Simulation summary

When Pt on Ge's site in diamond-cubic Ge [Fd-3m] (at the measured lattice, charge -1, spin 1/2, about Cs symmetry, nucleus: Ge with 4 Ge at 2.45 Å, 6.26 Å from the atom with the most spin, mean of 2 alike) is calculated with DD-PBE0 on HSE06 geometries (remark: sensitive to the k-mesh; rough, as it's sensitive to the k-mesh; the isotropic part lacks core polarization), the isotropic ⁷³Ge hyperfine coupling a is -5.50 MHz and the axial ⁷³Ge hyperfine coupling b (A∥ = a + 2b) is -0.63 MHz.